First-principles data

| formula | system | functional | remark | result |
|---|---|---|---|---|
| RhCl(CO)₂ + Al → Rh(CO)₂ + AlCl reaction with all species adsorbed on Rh(111) | - | RPBE//rev-vdW-DF2 | this method puts whole depositions too far uphill | ΔrE for separately adsorbed species -1.11 eV |
| CCHCHCHCHC + O → CCHCHCHCC + OH reaction with all species adsorbed on Ir(111) | - | rev-vdW-DF2 | not checked against measurements | ΔrE for separately adsorbed species 0.73 eV |
| decomposition of surface-bound Mo(cyclo-CCHCHCHCHCH)(C₆H₆) to adsorbed Mo(C₆H₆) and adsorbed cyclo-CCHCHCHCHCH on molybdenum (110) | - | optB88-vdW//rev-vdW-DF2 | this method puts whole depositions too far uphill | ΔrE for separately adsorbed species 0.34 eV |
| SiO₂(101) surface in the α-cristobalite phase with a silanol number of 4.9 OH/nm² (single silanols) | etch step (*O)3Si(NH2) + HCl(g) → (*O)3SiCl + NH3(g) (HCl replacing NH2), cell area 1.63 nm² | HSE06-D3(BJ)//r2SCAN+rVV10 with a CCSD(T) cluster correction | not checked against measurements | energy of reaction for infinitely separated reactants and products -0.18 eV; energy change on forming the adsorbed products from the separated reactants -0.38 eV; E_des of the gaseous product 0.20 eV |
| reaction tmm* + O* → CH2C(CH)CH2* + OH* on Ru(10-15) | tmm: trimethylenemethane | optB88-vdW//rev-vdW-DF2 | not checked against measurements | ΔrE for separately adsorbed species 0.25 eV |
| the reaction (CH3)3CN* → CH3C(CH2)(CH3)N* + H* on Si-terminated hexagonal MoSi2(10-11) | - | rev-vdW-DF2 | not checked against measurements | ΔrE for separately adsorbed species 0.22 eV |
| Si₀.₅Ge₀.₅(100)-(2×1) slab with every dimer atom bonded to a single F | etch step (*Ge)2(*SiF)GeF + H(g) → (*Ge)(*SiF)GeHF + *Ge• (H• breaking the Ge-Ge back bond), 1.22 nm² supercell | HSE06-D3(BJ)//r2SCAN+rVV10 with a ωB97M-V cluster correction | not checked against measurements; its electronic state is in doubt; one random arrangement of the alloy | E(product) − E(separated reactants) -1.19 eV |
| fluorinated (1̄11) surface of monoclinic HfO₂ with 18.3 F atoms per nm² | ligand transfer F* + SiCl3(CH3) → Cl* + SiFCl2(CH3), which hands Cl to a top Hf atom (originally bonded to 5 F and 3 O), 1.31 nm² supercell | r2SCAN+rVV10 | not checked against measurements; the product has a lower form; the starting site has a lower form; the surface is metastable, as it has a lower form | reaction energy at infinite separation of both reactants and products 0.78 eV; E_des(product) 1.05 eV |
| hydroxylated monoclinic ZrO2(-111), with 4.5 bridging OH per nm² | reaction Ru(PhEt)(Et-chd) → Ru(PhEt)* + Et-chd (Ru(PhEt)(Et-chd) = (1-ethyl-1,4-cyclohexadiene)(ethylbenzene)ruthenium), 1.33 nm² cell | HSE06-D3(BJ)//r2SCAN+rVV10 | not checked against measurements; a structure isn't fully relaxed | reaction energy from the separated reactants to the adsorbed products -0.72 eV; reaction energy including product desorption, relative to the separated reactants -0.02 eV; ΔE, separated reactants → separated products, annealed surface -0.21 eV; energy of desorption of the volatile product 0.70 eV |
| pristine TiN(100) | reaction [C6H6N]* + SiH2I2 → I* + [C6H6N]SiH2I* at a full inhibitor layer of aniline (bound by aniline → C6H6N* + ½ H2; 4.5 per nm²), less one molecule per cell,, surface cell area 1.78 nm² | r2SCAN+rVV10 | not checked against measurements; a product has no bond to the surface, and might desorb; other bonds change too | reaction energy from the separated reactants to the adsorbed products -0.45 eV |